With PBEsol, we obtain for ordered Ge1.5Si1.5N4 in P-6 (+0.5% uniaxial deformation along [0001]) a cell parameter a of 7.827 Å, a c of 3.010 Å, a theoretical density of 4.307 g/cm³, an average nearest-neighbour interatomic distance of 1.767 Å, a min. N–1NN distance of 1.736 Å and a longest N bond length in the first coordination shell of 1.857 Å.